We ran HSE06 on tetragonal BCo₂Ni (I4̄) and found that its DOS within ~0.4 eV of EF is 0.239 states/eV per atom, its spin polarization near EF is -14.89 % and its maximum spin magnetic moment on a single atom is 2.078 μ_B.
When Tiᵢ× in tetragonal Hf₂ScTiZr₄ (P4/mmm) (32-atom cell) is calculated with OFR2, the DOS within ~0.4 eV of EF is 1.461 states/eV per atom.
When Mn_Ti in trigonal B₂Ti (P3̄m1) (1 in 18) is calculated with r²SCAN+rVV10, the DOS within ~0.4 eV of EF is 0.146 states/eV per atom, the spin polarization near EF is 21.25 %, the total spin moment per cell is 3.507 μ_B and the maximum spin magnetic moment on a single atom is 3.170 μ_B.
We ran r²SCAN on Nb_Hf in tetragonal HfIr₂Y (P4/mmm) (1 in 8) and found that its DOS within ~0.4 eV of EF is 0.632 states/eV per atom.
We ran PBEsol on tetragonal FeGe₂Mn₄N₂V (I422) (remark: doubtful) and found that its DOS within ~0.4 eV of EF is 0.970 states/eV per atom, its spin polarization near EF is -16.77 %, its maximum spin magnetic moment on a single atom is 1.172 μ_B and its mixing energy relative to Mn₂FeGeN and Mn₂VGeN in the I4/mcm structure is 18.20 meV per atom.
When a neutral Zr vacancy (site 1 of 3) in Zr6NbC7 (R-3m) (42-atom cell) is calculated with r²SCAN+SOC (remark: doubtful: the cell's symmetry or starting geometry may have kept it from a lower structure), the DOS within ~0.4 eV of EF is 0.270 states/eV per atom.
When Y_Ni× (site 2 of 4) in monoclinic AgNi₈Y₃ (Cm) (36-atom cell) is calculated with r²SCAN, the DOS within ~0.4 eV of EF is 0.724 states/eV per atom.
We ran r²SCAN on PtPdGe4 (R-3m) and found that its DOS within ~0.4 eV of EF is 0.368 states/eV per atom.
When Mn_Cu× (site 1 of 2) in hexagonal AuCu₆Mn (P6̄m2) (24-atom cell) is calculated with r²SCAN+rVV10 (remark: not the ground state), the DOS within ~0.4 eV of EF is 0.378 states/eV per atom, the spin polarization near EF is -17.03 %, the total spin moment per cell is 17.23 μ_B and the maximum spin magnetic moment on a single atom is 4.101 μ_B.
When P_Pt× (site 1 of 4) in tetragonal Ca₂HfP₃Pt₇ (I4̄m2) (26-atom cell) is calculated with r²SCAN+D3(BJ)-ATM+SOC, the DOS within ~0.4 eV of EF is 0.401 states/eV per atom.
When hexagonal Cu₃Sn (P6₃/mmc) is calculated with LDA, the DOS within ~0.4 eV of EF is 0.259 states/eV per atom.
When a neutral B vacancy in Nb4InGaB2 (P-6m2) (32-atom cell) is calculated with PBEsol, the DOS within ~0.4 eV of EF is 0.479 states/eV per atom.